Calculated properties

At the HSE level, the (010) surface plane of Ti-Ir compound TiIr [Cmcm, no. 63] (8.2 Å film) (remark: doubtful: it includes the strain energy of another functional's geometry) shows a specific surface energy of 2.69 J m-2.